Computed values

Compound & Symmetry & System & Method & Au Mössbauer ΔE$_Q$ [mm/s] & EFG tensor eigenvalue V$_{zz}$ for Au [×10²¹ V/m²] & Au quadrupolar asymmetry parameter η$_Q$ \\
\hline
orthorhombic Ba$_4$AuSe$_3$ & Pmmm & 197Au Mössbauer parameters & r2SCAN+rVV10 & -1.48 & -13.4 & 0.52 \\
AuScTe2 & Amm2 & 197Au Mössbauer spectrum & r2SCAN+rVV10 & 0.36 & 3.02 & 0.84 \\